Computed values

Calculations on gaseous In(tBu)2⁺ (singlet, cation of: bis(tert-butyl)indium) with ωB97X-D3(BJ) yield a Hirshfeld charge q(In) of 0.78 e and a Hirshfeld charge on each tert-butyl ligand of 0.11 e.

Calculations on gaseous InH(OH2)⁻ (doublet, in loosely held pieces, anion of: aquahydridoindium) with ωB97X-D3(BJ) yield a Hirshfeld charge q(In) of -0.56 e and a Hirshfeld ρs(In) of 0.90.

Calculations on gaseous InMe2(NEt2)⁻ (doublet, anion of: (diethylamido)dimethylindium) with ωB97X-D3(BJ) yield a Hirshfeld charge q(In) of 0.17 e, a net Hirshfeld charge of each methyl (CH3) ligand of -0.34 e, a net charge on the diethylamido moiety from Hirshfeld population analysis of -0.49 e, a Hirshfeld ρs(In) of 0.68, an unpaired spin population on each methyl ligand from Hirshfeld analysis of 0.1 and a Hirshfeld ρ_spin(NEt2) of 0.13.

With ωB97X-D3(BJ), we obtain for gaseous InF3(SMe2) (name: (dimethyl sulfide)trifluoroindium) a Hirshfeld charge q(In) of 0.72 e, a Hirshfeld charge on each F atom of -0.37 e and a Hirshfeld charge on the dimethyl sulfide ligand of 0.39 e.